Simulation summary

[r²SCAN] YZr₃ [P6̄m2]: volume = 25 Å³/atom